Simulation summary

| Formula | Symmetry | System | Method | Remark | Effective mass of electrons [m0] |
|---|---|---|---|---|---|
| ScSF | P4/nmm | - | WC | - | 0.47 |
| CsKAu₂Cl₈ | P1̄ | 2/2 SL | DFT (r2SCAN) | doubtful | 5.27 |
| Al₂Si₂SbP | Pc | 2/2 SL | DFT-PBEsol | - | 0.35 |
| MgGeAs2 | I-42d | - | GLLB-SC | - | 0.11 |
| Sr₂CaMgPb₂ | Pmc2₁ | 1/1 SL | DFT (r2SCAN) | doubtful: the gap is so narrow that the bands may be inverted | 0.50 |
| Cd₃Zn₃Se₂Te₄ | Pm | - | DFT-PBEsol | - | 0.06 |
| Gd₂VAsO₈ | Pmma | 2/2 SL | hybrid DFT (HSE06) | doubtful | 2.61 |
| Ba₂H₂O₂BrCl | P3m1 | 2/2 SL | r2SCAN+D3(BJ) | - | 0.41 |
| Zn₂In₂As₂SeS | Pm | 1/1 SL | DFT (r2SCAN) | - | 0.07 |
| AcHClI | R3m | - | LMBJ | - | 0.77 |
| Cd₂TaN₃ | Cmc2₁ | - | DFT (r2SCAN) | - | 0.55 |
| InBiV₂O₈ | P2/c | 2/2 SL | DFT-PBEsol | - | 1.34 |